Compound  Case  Theory  Remark  Result
gas-phase reaction GaF3(OMe2) → GaF3 + Me2O  -  r2SCAN-D4//PBE0-D3(BJ)  this method missed its lab check  bond-breaking enthalpy at 298 K 125.9 kJ/mol
the gas-phase reaction GaCl2(dmp) → GaCl2 + dmp  dmp: 3-dimethylaminopropyl  r2SCAN-D4//PBE0-D3(BJ)  not checked against measurements  bond-breaking enthalpy at 298 K 380.6 kJ/mol
gas-phase reaction Ni(MeCp)2 → Ni(MeCp) + MeCp  -  ωB97M(2)//PBE0-D3(BJ)  not checked against measurements  bond-breaking enthalpy at 298 K 366.2 kJ/mol
gas-phase reaction As(iPr)3 → As(iPr)2 + iPr  -  PBE0-D3(BJ)  -  bond-breaking enthalpy at 298 K 230.5 kJ/mol; ΔS_rxn at 298 K and 1 bar 209 J/(mol K)
gas-phase reaction Ga(thd)3 → Ga(thd)2 + thd  thd: 2,2,6,6-tetramethyl-3,5-heptanedionato  r2SCAN-D4//PBE0-D3(BJ)  not checked against measurements  bond-breaking enthalpy at 298 K 407.7 kJ/mol
gas-phase reaction SiH3(dmae) → SiH3 + dmae  dmae: 2-dimethylaminoethoxo  CCSD(T)//PBE0-D3(BJ)  not checked against measurements  bond-breaking enthalpy at 298 K 469.9 kJ/mol
gas-phase reaction Al(OH) → Al + OH  -  CCSD(T)//PBE0-D3(BJ)  not checked against measurements  bond-breaking enthalpy at 298 K 541.4 kJ/mol
gas-phase reaction Hf(iPr)(OMe)3 → Hf(OMe)3 + iPr  -  r2SCAN-D4//PBE0-D3(BJ)  not checked against measurements  bond-breaking enthalpy at 298 K 252.4 kJ/mol